Task: estimate the r²SCAN result for tetragonal Y2TiPt3Si4 in P-4m2.
Answer: Fermi-level DOS including spin-orbit effects 0.34 per eV per atom and atomization energy per atom with SOC 5.79 eV per atom

Task: estimate the r²SCAN result for tetragonal Ca2MgAu4Sn3 in P-4m2.
Answer: Fermi-level DOS including spin-orbit effects 0.40 per eV per atom

Q: What does r²SCAN give for orthorhombic InGa2Sn in Pmmn?
A: The Fermi-level DOS including spin-orbit effects is 0.44 per eV per atom.

Task: estimate the r²SCAN result for Y3Rh8Sn in R3m.
Answer: Fermi-level DOS including spin-orbit effects 0.69 per eV per atom

Q: What does r²SCAN give for Ba2Pd6AuSi in C2/m?
A: The Fermi-level DOS including spin-orbit effects is 0.33 per eV per atom.

Task: estimate the r2SCAN+rVV10 result for monoclinic YScI4 in P2/m.
Answer: Fermi-level DOS including spin-orbit effects 0.52 per eV per atom

Task: estimate the r²SCAN result for rhombohedral Ca4PuZr3N8 in R-3m.
Answer: Fermi-level DOS including spin-orbit effects 0.011 per eV per atom

Task: estimate the r²SCAN result for IrPt2Ge4 in C2/m.
Answer: Fermi-level DOS including spin-orbit effects 0.24 per eV per atom

Q: What does r²SCAN give for tetragonal La2Pt2Sb in P4/mbm?
A: The Fermi-level DOS including spin-orbit effects is 0.65 per eV per atom.

Q: What does r²SCAN give for monoclinic Sc3HfZr2N6 in C2/m?
A: The Fermi-level DOS including spin-orbit effects is 0.24 per eV per atom and the atomization energy per atom with SOC is 6.93 eV per atom.

Task: estimate the r2SCAN+rVV10 result for monoclinic Ag3NpBr6Cl2 in C2/m.
Answer: Fermi-level DOS including spin-orbit effects 0.44 per eV per atom

Task: estimate the r²SCAN result for HfTaCAs in P-6m2.
Answer: Fermi-level DOS including spin-orbit effects 0.13 per eV per atom

Task: estimate the r²SCAN result for YSc2Hf3N6 in C2/m.
Answer: Fermi-level DOS including spin-orbit effects 0.22 per eV per atom and atomization energy per atom with SOC 6.95 eV per atom

Task: estimate the r²SCAN result for Ba3In2Sn9 in Immm.
Answer: Fermi-level DOS including spin-orbit effects 0.38 per eV per atom

Q: What does r²SCAN give for Pa2RhC2 in I4/mmm?
A: The Fermi-level DOS including spin-orbit effects is 0.50 per eV per atom.

Task: estimate the r²SCAN result for orthorhombic AgBi3O6 in Cmc2_1.
Answer: Fermi-level DOS including spin-orbit effects 0.17 per eV per atom

Q: What does r²SCAN give for tetragonal La5Ir2Ag in I4/mcm?
A: The Fermi-level DOS including spin-orbit effects is 1.06 per eV per atom.

Q: What does r²SCAN give for tetragonal CrNiPt14 in P4/mmm?
A: The Fermi-level DOS including spin-orbit effects is 1.30 per eV per atom and the atomization energy per atom with SOC is 5.11 eV per atom.

Q: What does r²SCAN give for monoclinic HfZr5N4 in C2/m?
A: The Fermi-level DOS including spin-orbit effects is 0.48 per eV per atom and the atomization energy per atom with SOC is 6.87 eV per atom.

Task: estimate the r²SCAN result for HfZrTiPd4As4 in Pm.
Answer: Fermi-level DOS including spin-orbit effects 0.10 per eV per atom

Q: What does r²SCAN give for Ti2PtC in R-3m?
A: The Fermi-level DOS including spin-orbit effects is 0.57 per eV per atom and the atomization energy per atom with SOC is 6.42 eV per atom.

Task: estimate the r²SCAN result for Pt2Zn3Al in Fd-3m.
Answer: Fermi-level DOS including spin-orbit effects 0.30 per eV per atom and atomization energy per atom with SOC 3.65 eV per atom

Q: What does r²SCAN give for MoPt5Zn4 in P4/mmm?
A: The Fermi-level DOS including spin-orbit effects is 0.32 per eV per atom.

Task: estimate the r²SCAN result for Hf3Ni5 in Cmcm.
Answer: Fermi-level DOS including spin-orbit effects 0.63 per eV per atom and atomization energy per atom with SOC 5.58 eV per atom